Computed values

[PET-OMAD-S (machine-learned potential)] Mo5N3Nb (P3m1, trigonal): lowest optical phonon frequency at Γ (imaginary shown as negative) = 70.05 cm-1
[PBEsol] AlHPRb (P6_3mc, hexagonal): lowest optical phonon frequency at Γ (imaginary shown as negative) = 62.87 cm-1, mean electronic dielectric constant ε_∞ = 5.553, polarization-averaged long-wavelength refractive index = 2.357, n_e − n_o = -0.367
[SevenNet-l3i5 (machine-learned potential)] Au7Ni2 (P-31m, trigonal): lowest optical phonon frequency at Γ (imaginary shown as negative) = 16.00 cm-1
[MEAM (force field)] Co4Mn3 (I4/mmm, tetragonal): lowest optical phonon frequency at Γ (imaginary shown as negative) = 110.4 cm-1